Q: What does r²SCAN+rVV10 give for VSbF8 (P21/c)?
A: The density ρ is 3.91 g/cc, the energy relative to competing phases is 45 meV/atom and the E_coh is 4.26 eV/atom.

Q: What does r²SCAN+rVV10 give for Co₂Se₃Zr (No. 166)?
A: The density ρ is 6.19 g/cc, the energy relative to competing phases is 230 meV/atom, the E_coh is 4.67 eV/atom and the N(EF) is 0.50 per eV per atom.

Task: estimate the r²SCAN+rVV10 result for Mn₂NiTe₄ (No. 14).
Answer: density ρ 5.69 g/cc, energy relative to competing phases 95 meV/atom and E_coh 3.46 eV/atom

Q: What does r²SCAN give for Be3N2 (P63/mmc)?
A: The density ρ is 2.70 g/cc, the energy relative to competing phases is 31 meV/atom and the E_coh is 5.38 eV/atom.
Experimentally, it has a density of 2.71 g/cm³ (β, hexagonal, theoretical density).